Computed values

| Formula | Space group | Case | Method | Result |
|---|---|---|---|---|
| Sr2HfSnO6 | Fm-3m | - | MACE-MPA-0 (machine-learned potential) | formation energy -3.0 eV/atom |
| GeBi2S2Te2 | I-4m2 | at 6 GPa | PBEsol | average volume per atom 25 Å³ per atom |